Calculated properties

We ran RPBE on Zr diffusion along the Σ5(310)[001] STGB in fcc Rh (remark: the same calculation in r2SCAN missed its lab check; may depend on the cell's width) and found that its segregation energy referenced to the solute's lowest-energy site in bulk Rh (negative values favor segregation) is -0.80 eV.

When Sb diffusion along the coincidence interface of Rh(111) with Al-terminated α-Al2O3(0001) (matched at 3:1 surface cells, rotated by 30°, Al2O3 strained by -2.2% and -2.2%) is calculated with DFT (r2SCAN) (remark: this method missed its lab check; an idealized interface; the cell's two interfaces act on each other across the thin layer), the segregation energy referenced to the solute's lowest-energy site in bulk Rh (negative values favor segregation) is -0.92 eV.